{"formula": "Ba4N2HBr", "sg": "R-3m", "xc": "GGA-PBEsol", "lowest optical phonon at the zone centre (negative if imaginary) [cm⁻¹]": 22.33}
{"formula": "In5Ga2AlN8", "sg": "P3m1", "case": "arsenic-on-nitrogen substitution (site 2 of 8), 1 of 24 replaced", "xc": "r2SCAN meta-GGA", "substitution energy [eV]": 1.84}
{"formula": "β-bismuth niobate", "case": "scandium-on-niobium substitution (site 1 of 2), 1 of 4 replaced", "xc": "r²SCAN+D3(BJ)-ATM", "substitution energy [eV]": 1.57}
{"formula": "NiPd3Si4", "sg": "I4mm", "xc": "SevenNet-0 (machine-learned potential)", "formation energy [eV/atom]": -0.44}
{"formula": "Nb7ReRh8", "sg": "Fmmm", "case": "near pair", "xc": "GGA-PBEsol", "remark": "doubtful", "interaction energy of the pair (negative for attraction) [eV]": 0.350}
{"formula": "VZnCd2Ga3", "sg": "C2/m", "xc": "GGA-PBEsol", "remark": "doubtful: the cell and its end members may not have kept one structure", "energy of mixing from VZn3Ga3 and VCd3Ga3 in the R-3m structure [meV/atom]": 11.44}
{"formula": "AgSn5", "sg": "Cmmm", "xc": "r2SCAN meta-GGA", "formation energy [eV/atom]": 0.24}
{"formula": "PdAu3", "sg": "Pmm2", "case": "neutral H interstitial, 32-atom cell, Pd-rich", "xc": "r2SCAN meta-GGA", "formation energy [eV]": 0.16}
{"formula": "Y6GeP2Se3", "sg": "P-1", "case": "neutral Se vacancy (site 2 of 2), 36-atom cell, from the pure elements", "xc": "PET-OMat-S (machine-learned potential)", "formation energy [eV]": 4.27}
{"formula": "ilmenite-type magnesium metagermanate", "sg": "R-3", "case": "gold-on-magnesium substitution, 1 of 8 replaced", "xc": "vdW-DF-cx", "net spin moment of the cell [μB]": 1, "largest spin moment on one atom [μB]": 0.484}
{"formula": "Pb2SnSTe2", "sg": "P3m1", "case": "chlorine-on-tellurium substitution (next to 6 Pb), 1 of 8 replaced", "xc": "GGA-PBEsol", "remark": "doubtful: the cells may differ in a second way, such as a distortion that only some of them made, so their differences needn't come from the stated change", "calculated widest gap near the Fermi level [eV]": 0.245}
{"formula": "Rb2NiF5", "sg": "P4/mmm", "case": "cesium-on-rubidium substitution, 1 of 8 replaced", "xc": "r²SCAN+rVV10", "substitution energy [eV]": 0.04}